First-principles data

LDA gives IrNi (space group Pm-3m) a formation energy of 0.1 eV/atom.
BLYP predicts that TiPtAg (space group I4mm, #107) (remark: doubtful: it includes the strain energy of another functional's geometry) has a formation energy of -0.5 eV/atom.
HSE06 gives BiInF₄ (space group C2/c, #15) a formation energy of -2.2 eV/atom.
SCAN predicts that WNbRuNi (space group Pmmm, #47) has a formation energy of -0.1 eV/atom.